{"formula": "MgSO", "sg": "No. 160", "xc": "r²SCAN+rVV10", "calculated VBM–CBM gap [eV]": 0.00}
{"formula": "AlPO4", "sg": "No. 82", "case": "+1% (001) biaxial strain", "xc": "GW (G0W0@PBE)", "calculated direct band gap [eV]": 9.009}
{"formula": "NbTa2TiC4", "sg": "No. 65", "case": "-0.8% (001) biaxial strain", "xc": "LDA", "V/N [Å^3/atom]": 10.5}
{"formula": "AlScLa2O6", "sg": "No. 123", "case": "pressure: 4.5 GPa", "xc": "vdW-DF", "calculated direct band gap [eV]": 3.144}
{"formula": "Al2LuLaO6", "sg": "No. 44", "xc": "GGA-PBE", "calculated direct band gap [eV]": 4.482}
{"formula": "WTaTiSi6", "sg": "No. 3", "case": "+3% [001] uniaxial strain, lateral dimensions fixed", "xc": "r²SCAN", "calculated VBM–CBM gap [eV]": 0.00}
{"formula": "InGaAl2N4", "sg": "Cm", "case": "+2% biaxial strain in the (001) plane, other dimensions held", "xc": "GGA-PBE", "orientationally averaged effective hole mass (harmonic average) [mₑ]": 0.476, "energy difference ΔE with respect to the unstrained lattice [meV atom⁻¹]": 11.23, "average in-plane stress (σxx + σyy)/2 (tensile > 0) [GPa]": 7.017}
{"formula": "CSi7", "sg": "No. 146", "case": "+1.6% (0001) biaxial strain", "xc": "GGA-PBEsol", "unit cell dimension a [Å]": 8.891, "c lattice constant [Å]": 5.580, "density [g/cm³]": 2.720, "avg. NN distance rNN [Å]": 2.095, "minimum first-shell distance around C [Å]": 1.907, "longest C bond length in the first coordination shell [Å]": 2.002}
{"formula": "WMo2S4Se2", "sg": "P3m1", "case": "+1.5% uniaxial strain along [1-100]", "xc": "GFN1-xTB (tight binding)", "remark": "doubtful: it relaxed to a cell whose proportions differ from the given one's by over 8%", "calculated VBM–CBM gap [eV]": 0.33}
{"formula": "Sr3ZrTiRuO9", "sg": "P3m1", "case": "-2.4% uniaxial strain along [0001]", "xc": "GGA-PBEsol", "unit cell dimension a [Å]": 5.652, "c lattice constant [Å]": 6.725, "density [g/cm³]": 5.776, "avg. NN distance rNN [Å]": 2.110, "minimum first-shell distance around Ru [Å]": 1.942, "longest Ru bond length in the first coordination shell [Å]": 1.964}
{"formula": "Ag5In3O4", "sg": "No. 65", "xc": "GGA-PBEsol", "remark": "doubtful: it includes the strain energy of another functional's geometry", "heat of formation [eV per atom]": -0.45}
{"formula": "ZrSeTe", "case": "sheet", "xc": "HSE", "calculated VBM–CBM gap [eV]": 1.06}